Calculations on the initial uptake of MoCl5 after the inhibitor bis(dimethylamino)dimethylsilane (100 Pa; a layer with a one-molecule gap in each cell wherever it stays) on bare (001) face of TiSi₂ in the C54 structure versus a-SiO₂ with an areal OH density of 4.1 nm⁻² (p_precursor = 10 Pa) with transition-state theory on r²SCAN+rVV10 (no better than guessing on published processes) (remark: this method missed its lab check on sticking probabilities; first steps on ideal surfaces, not a film's selectivity; one patch of a glass that a learned potential made; the slab has a lower form; this approach missed its lab check on selectivity) yield a decimal log of the ratio of uptake rates on TiSi₂(001) and on SiO₂ at 250 °C of 4.9.